When orthorhombic C$_2$H$_8$Cl$_2$MnN$_4$O$_2$ (Iba2) is calculated with r2SCAN+rVV10, the m$_e$*[100] is 12 m0.